DFT results

## clean TiN(100) surface after addition of 2.8 F/nm², recoil ejection of TiF from the surface, kick along the outward normal to the group TiF as a whole, which has 5 Ti-N bonds to the surface and whose Ti lies 1.82 Å below the highest atom, 0.71 nm² cell at 0 K, one trajectory after a recoil of 8.526 eV
r²SCAN molecular dynamics results
force on TiF at 10.35 fs (positive back toward the surface): 2.69 eV/Å
force on TiF at 22.29 fs (positive back toward the surface): 4.43 eV/Å
force on TiF at 35.94 fs (positive back toward the surface): 4.06 eV/Å
force on TiF at 55.16 fs (positive back toward the surface): 2.23 eV/Å
force on TiF at 77.61 fs (positive back toward the surface): 1.06 eV/Å
force on TiF at 111.3 fs (positive back toward the surface): 0.78 eV/Å